## CaInB2O6 (space group R-3), Si substituting for B, 1 in 8
r2SCAN-L results
DOS within ~0.4 eV of EF: 0.467 states/eV per atom

## Mg3Y3IrAgCu (space group P3), neutral V_Mg, 27-atom supercell
r2SCAN+SOC results
DOS within ~0.4 eV of EF: 0.697 states/eV per atom

## La2PtAu3Al4 (space group P-4m2), neutral Au_La, 30-atom supercell
TM results
DOS within ~0.4 eV of EF: 0.517 states/eV per atom

## Ag6ZnSn2 (space group Immm)
r2SCAN meta-GGA results
DOS within ~0.4 eV of EF: 0.318 states/eV per atom

## copper iron selenide (CuFeSe2) (space group P-42m), Mg_Cu (6-fold site), 1 in every 8 substituted
DFT (PBEsol) results
DOS within ~0.4 eV of EF: 0.506 states/eV per atom
net spin magnetization integrated over the cell: 0.000 μ_B
largest local spin magnetic moment μ_spin: 2.864 μ_B

## Mo3B2 (space group P4/mbm), Cu_Mo (12-fold site), 1 in every 18 substituted
DFT (PBEsol) results
DOS within ~0.4 eV of EF: 0.481 states/eV per atom

## La3CBi (space group Pm-3m)
HSE06 hybrid DFT results
DOS within ~0.4 eV of EF: 0.589 states/eV per atom
G_VRH: 42.47 GPa
aggregate Young's modulus Y (VRH): 104.6 GPa
stiffness matrix element C11: 136.8 GPa
stiffness matrix element C12: 28.84 GPa
stiffness matrix element C44: 36.15 GPa

## Fe2CoSnN (space group P4/mmm), neutral V_Co, 30-atom supercell
r2SCAN meta-GGA results
DOS within ~0.4 eV of EF: 0.622 states/eV per atom
electron spin polarization in an energy window around EF: -34.55 %
net spin magnetization integrated over the cell: 29.9 μ_B
largest local spin magnetic moment μ_spin: 2.317 μ_B